tetragonal Ca$_{2}$Bi$_{5}$ (P4/mbm)
functional: r2SCAN
mean atomic volume: 32.0 Å³ per atom